Simulation summary

Ba4P2ClBr [P2/m] by r2SCAN => ε(0) 14.1
NaLuO2 [P6_3/mmc], at 6 GPa by r2SCAN => ε(0) 12.1